G0W0 from r²SCAN run on NaHF₅B in Cc, start: r²SCAN finished: minimum over k of Ec(k) − Ev(k) in r2SCAN-based G0W0 = 13.55 eV, energy difference between the lowest direct and fundamental quasiparticle gaps (G₀W₀, r²SCAN starting point) = 0.00 eV
G0W0 from r²SCAN run on GaZnSbTe in P3m1, start: r²SCAN finished: minimum over k of Ec(k) − Ev(k) in r2SCAN-based G0W0 = 0.91 eV, energy difference between the lowest direct and fundamental quasiparticle gaps (G₀W₀, r²SCAN starting point) = 0.00 eV
G0W0 from r²SCAN run on zinc-blende aluminum arsenide, start: r²SCAN finished: minimum over k of Ec(k) − Ev(k) in r2SCAN-based G0W0 = 3.29 eV, energy difference between the lowest direct and fundamental quasiparticle gaps (G₀W₀, r²SCAN starting point) = 0.78 eV; vs measured: smallest direct gap = 3.02 eV (300 K)
G0W0 from r²SCAN run on Nd₄N₂Se₃ in C2/c (remark: 4f levels left out) finished: minimum over k of Ec(k) − Ev(k) in r2SCAN-based G0W0 = 2.51 eV, energy difference between the lowest direct and fundamental quasiparticle gaps (G₀W₀, r²SCAN starting point) = 0.02 eV
G0W0 from r²SCAN run on wurtzite cadmium selenide in P6₃mc finished: minimum over k of Ec(k) − Ev(k) in r2SCAN-based G0W0 = 1.82 eV, energy difference between the lowest direct and fundamental quasiparticle gaps (G₀W₀, r²SCAN starting point) = 0.00 eV; vs measured: band gap = 1.7 eV (hexagonal)
G0W0 from r²SCAN run on AgAlCl₄ (silver tetrachloroaluminate) in I4̄, start: r²SCAN finished: minimum over k of Ec(k) − Ev(k) in r2SCAN-based G0W0 = 6.57 eV, energy difference between the lowest direct and fundamental quasiparticle gaps (G₀W₀, r²SCAN starting point) = 0.16 eV
G0W0 from r²SCAN run on RbYSe₂ (rubidium yttrium selenide) in R3̄m finished: minimum over k of Ec(k) − Ev(k) in r2SCAN-based G0W0 = 4.36 eV, energy difference between the lowest direct and fundamental quasiparticle gaps (G₀W₀, r²SCAN starting point) = 0.81 eV
G0W0 from r²SCAN run on KHSO₄ (potassium hydrogen sulfate) in P2₁2₁2₁ finished: minimum over k of Ec(k) − Ev(k) in r2SCAN-based G0W0 = 9.48 eV, energy difference between the lowest direct and fundamental quasiparticle gaps (G₀W₀, r²SCAN starting point) = 0.00 eV
G0W0 from r²SCAN run on MgRb₂SbI in P4/nmm, start: r²SCAN finished: minimum over k of Ec(k) − Ev(k) in r2SCAN-based G0W0 = 2.15 eV, energy difference between the lowest direct and fundamental quasiparticle gaps (G₀W₀, r²SCAN starting point) = 0.00 eV
G0W0 from r²SCAN run on BiTeI (bismuth telluroiodide) in P3m1, start: r²SCAN finished: minimum over k of Ec(k) − Ev(k) in r2SCAN-based G0W0 = 1.91 eV, energy difference between the lowest direct and fundamental quasiparticle gaps (G₀W₀, r²SCAN starting point) = 0.04 eV; vs measured: BiTeI (P-3m1): band gap = 0.38 eV
G0W0 from r²SCAN run on LaYN₂ (lanthanum yttrium nitride) in R3̄m finished: minimum over k of Ec(k) − Ev(k) in r2SCAN-based G0W0 = 0.93 eV, energy difference between the lowest direct and fundamental quasiparticle gaps (G₀W₀, r²SCAN starting point) = 0.13 eV
G0W0 from r²SCAN run on CsNbS₃ (cesium niobium sulfide) in Cmc2₁ finished: minimum over k of Ec(k) − Ev(k) in r2SCAN-based G0W0 = 1.51 eV, energy difference between the lowest direct and fundamental quasiparticle gaps (G₀W₀, r²SCAN starting point) = 0.00 eV